Simulation summary

formula & symmetry & case & theory & remark & isotropic ⁹¹Zr HFCC [MHz] \\
\hline
monoclinic ZrO$_2$ & P2$_1$/c & vanadium-on-Zr substitution, charge -1, spin 1, about C1 symmetry, nucleus: Zr with 7 O at 2.08 to 2.27 Å, 3.42 Å from the atom with the most spin & r2SCAN on HSE06 geometries & hardly checked against measurements for such a metal; the isotropic part is numerically unsure by about 3 MHz; the isotropic part lacks core polarization; in a test radical the isotropic part was over 25% off the all-electron value & -2.25 \\
Hf1 O4 Zr1 & Pc & complex of an Al-on-Hf substitution and a H interstitial defect (Al$_\text{Hf}$–H$_\text{i}$), polar orthorhombic phase, Hf and Zr in alternate (001) planes, charge -1, spin 1/2, about C1 symmetry, nucleus: Zr with 7 O at 2.04 to 2.31 Å, 3.55 Å from the atom with the most spin & r2SCAN on HSE06 geometries & hardly checked against measurements for such a metal; this charge is never the stable one; much of the isotropic part may be the PAW potential's error; the isotropic part is numerically unsure by about 3 MHz; the orbital term is left out, and may be large; the isotropic part lacks core polarization; in a test radical the isotropic part was over 25% off the all-electron value & -5.57 \\